* In:CdS in the wurtzite (P6₃mc) structure at [In] = 2.8×10²⁰ cm⁻³, i.e. 1.39% of the Cd sites, ordered doping with neutral centers, lattice parameters constrained to undoped r2SCAN+rVV10 values, excluding spin-orbit coupling: r²SCAN (remark: the same calculation in HSE06 missed its lab check) Fermi level position above the VBM 2.285 eV, upward shift of the absorption onset energy 0.716 eV, electron effective mass from the plasma frequency 0.313 m_0, bare plasma frequency ωp 1.11 eV
* hydroxylated alpha-Al2O3 (0001) surface with 15.3 bridging OH groups per square nanometre, reaction O-H* + Ni(acac)2 → O-Ni(acac)* + Hacac (first ligand exchange), in-plane supercell area 1.37 nm²: HSE06-D3(BJ)//r2SCAN+rVV10 (remark: not checked against measurements; a structure isn't fully relaxed) adsorption energy before reaction (negative if bound) -1.85 eV
* amorphous In-Ga-Zn oxide (In:Ga:Zn = 1:3:6), O atom (bonded to 1 In, 1 Ga and 2 Zn at 1.86 to 2.17 Å), defect-free, quenched sample 6: r2SCAN with semicore states (remark: such values missed their lab check; a learned potential made the glass) ¹⁷O NMR quadrupolar coupling parameter C_Q 1.43 MHz
* HfAl2O5 (amorphous), reaction Al-O + H2 → Al-H + H-O of one molecule with one Al-O bond, in the product state for one representative 1.82 Å Al–O bond, attacked Al initially coordinated by 5 O, leaving O by 3 Al at 98° and 132° to that bond: r2SCAN+rVV10 (remark: a learned potential made the glass; other bonds change too; the attacked bond doesn't fully break) partial charge of the attacked aluminum from Bader analysis 2.48 e, Bader charge on the leaving O atom -1.50 e, net Bader charge on the reacting molecule's attacking H -0.77 e, partial charge (Bader) on the transferred H 0.63 e
* bilayer of GaSe-type GaInS2 (S-Ga-In-S from the bottom) on HfSe2 in AbC AbbA stacking, stacking written from the bottom layer up, anion sites capitalized, lattice mismatch fully accommodated by strain: LDA (remark: not checked against measurements) Ev vs. top-surface vacuum level -5.926 eV, conduction band minimum relative to the top vacuum level -5.679 eV
* a-GaZnO (Ga:Zn = 2:1), Zn atom (bonded to 3 O; to 4 O without the defect; 2.57 Å from the defect) at an O vacancy (charge 0; the missing O was bonded to 2 Ga and 2 Zn; nearest metals Ga at 1.6 Å, Ga at 1.8 Å, Zn at 2.5 Å, Zn at 2.6 Å and Zn at 2.8 Å): HSE06 on r2SCAN geometries (remark: such values missed their lab check; a learned potential made the glass) nuclear quadrupole coupling constant C_Q of ⁶⁷Zn 54.9 MHz
* amorphous In-Ga-Zn oxide (In:Ga:Zn = 3:1:1), 14 Zn atoms, defect-free, quenched sample 7: r2SCAN with semicore states (remark: such values missed their lab check; a learned potential made the glass) overall mean magnitude of the ⁶⁷Zn NMR quadrupolar coupling C_Q 23.4 MHz, ⟨abs(C_Q)⟩ of ⁶⁷Zn over the 11 sites with 4 Zn–O bonds each 23.4 MHz, ⟨abs(C_Q)⟩ of ⁶⁷Zn over the 3 sites with 5 Zn–O bonds each 23.4 MHz
* gas-phase protolysis Co(acac)2 + CH3CH(CH3)OH → Co(CH3CH(CH3)O)(acac) + Hacac, Hacac: acetylacetone (enol), acac: acetylacetonate: collision-limit rate theory on PW6B95-D3(BJ)//ωB97X-D3(BJ) (remark: the same calculation in ωB97M-V missed its lab check on rates; no saddle was found, and the real rate may be far lower) upper bound on log10(k∞/cm³ molecule⁻¹ s⁻¹) at 100 °C -24.3, upper bound on log10(k∞/cm³ molecule⁻¹ s⁻¹) at 200 °C -20.9, upper bound on log10(k∞/cm³ molecule⁻¹ s⁻¹) at 300 °C -18.6, upper bound on log10(k∞/cm³ molecule⁻¹ s⁻¹) at 400 °C -17.0